Simulation summary

r²SCAN+rVV10 run on MgSn5N4 (magnesium tin nitride) (Pmm2) finished: mean atomic volume = 22.9 Å3/atom
r²SCAN+rVV10 run on KCrTe2 (potassium chromium telluride) (Fd-3m) finished: mean atomic volume = 28.6 Å3/atom
r²SCAN+rVV10 run on Sc(AsF6)F2 (P21/c) finished: mean atomic volume = 14.6 Å3/atom
r2SCAN run on Ir3TaO8 (iridium tantalum oxide) (Immm) finished: mean atomic volume = 11.0 Å3/atom
r2SCAN run on Cu2NbO4F (Pma2) finished: mean atomic volume = 13.0 Å3/atom
r²SCAN+rVV10 run on La2TiWS6 (lanthanum titanium tungsten sulfide) (P-1), treated as non-magnetic finished: mean atomic volume = 19.6 Å3/atom
r2SCAN run on ZrNiAs2 (zirconium nickel arsenide) (I-42d) finished: mean atomic volume = 17.3 Å3/atom
r2SCAN run on HfAlB4 (Pbam) finished: mean atomic volume = 9.2 Å3/atom
r²SCAN+rVV10 run on Sn3SiO5 (C2) finished: mean atomic volume = 15.7 Å3/atom
r2SCAN run on Co3RhSi2 (P21/m) finished: mean atomic volume = 11.2 Å3/atom
r2SCAN run on Fe3GaC (iron gallium carbide) (R-3m) finished: mean atomic volume = 11.3 Å3/atom
r²SCAN+rVV10 run on WSbO5 (Pc) finished: mean atomic volume = 12.5 Å3/atom
r2SCAN run on Ge2WO5 (Cc) finished: mean atomic volume = 16.4 Å3/atom
r2SCAN run on ZnAlN (zinc aluminum nitride) (Cmc21) finished: mean atomic volume = 12.1 Å3/atom
r²SCAN+U run on TiGe2O6 (Pnnm) finished: mean atomic volume = 9.7 Å3/atom
r²SCAN+U run on Ni3O4 (nickel oxide) (Cmmm) finished: mean atomic volume = 9.9 Å3/atom
r2SCAN run on K4Ag4BrF15 (Cm) finished: mean atomic volume = 17.4 Å3/atom
r2SCAN run on Mn-Co-Be-Al compound Mn4Co4BeAl5 (Cmmm) finished: mean atomic volume = 12.0 Å3/atom
r2SCAN run on Zn3WO5 (zinc tungsten oxide) (P1) finished: mean atomic volume = 11.9 Å3/atom
r2SCAN run on Sc6Ir2B (P4/mmm) finished: mean atomic volume = 19.1 Å3/atom
r2SCAN run on Mn3MoN4 (manganese molybdenum nitride) (P-3m1) finished: mean atomic volume = 9.6 Å3/atom
r2SCAN run on Fe-Al compound FeAl2 (Fddd), treated as non-magnetic finished: mean atomic volume = 12.5 Å3/atom
r²SCAN+rVV10 run on ZnAl2TaS6 (zinc aluminum tantalum sulfide) (P2/c) finished: mean atomic volume = 18.4 Å3/atom
optB86b-vdW run on Sn2Sb2Se5 (P-3m1) finished: mean atomic volume = 27.1 Å3/atom